r2SCAN predicts that an O atom (bonded to 1 In and 3 Zn; 3.64 Å from the defect) at an O vacancy (charge +2; the missing O was bonded to 1 In, 1 Ga and 2 Zn; nearest metals Zn at 2.1 Å, In at 2.2 Å, Zn at 2.3 Å, Ga at 2.6 Å and Ga at 3.6 Å) in a-InGaZnO4 model prepared by cooling at 3 K/ps (remark: not checked against measurements; a learned potential made the glass; includes a lasting rearrangement of the glass; without the cell's charged background, about 0.2 eV higher per unit of positive charge; with the core hole its sign may differ) has an O 1s XPS binding energy shift (initial-state approximation) referenced to the mean of all O sites in the defect-free film of -0.25 eV and an initial-state chemical shift of the O 1s XPS binding energy from the same atom's defect-free value of -0.47 eV.

r2SCAN gives an O atom (bonded to 3 In and 1 Ga; 3.16 Å from the defect) at an O vacancy (charge 0; the missing O was bonded to 3 In and 1 Ga; nearest metals In at 1.7 Å, Ga at 1.7 Å, In at 2.6 Å, In at 2.8 Å and In at 3.5 Å) in amorphous In-Ga-Zn-O (In:Ga:Zn = 3:1:1) (remark: not checked against measurements; a learned potential made the glass; with the core hole its sign may differ) an O 1s XPS binding energy shift (initial-state approximation) referenced to the mean of all O sites in the defect-free film of 0.20 eV and an initial-state chemical shift of the O 1s XPS binding energy from the same atom's defect-free value of -0.20 eV.